DFT results

Task: estimate the MS2 result for the magnesium cadmium zinc oxide MgCdZn$_2$O$_4$ [Amm2, No. 38] ((001)-plane biaxial strain: +2.4%, cell clamped out of plane).
Answer: directionally averaged hole effective mass (harmonic mean) 0.486 mₑ

Task: estimate the r2SCAN result for O$_4$SiSn [P$\bar{3}$m1, No. 164] (remark: doubtful).
Answer: directionally averaged hole effective mass (harmonic mean) 2.342 mₑ

Task: estimate the rev-vdW-DF2 result for As$_2$Pb$_4$S$_5$Te$_2$ [R$\bar{3}$m, No. 166] (remark: doubtful: the gap is so narrow that the bands may be inverted).
Answer: directionally averaged hole effective mass (harmonic mean) 0.125 mₑ

Task: estimate the PBEsol result for the magnesium zirconium oxide Mg$_2$ZrO$_4$ [Imma, No. 74] (uniaxial strain ε = +1% along [010]) (remark: doubtful).
Answer: directionally averaged hole effective mass (harmonic mean) 1.706 mₑ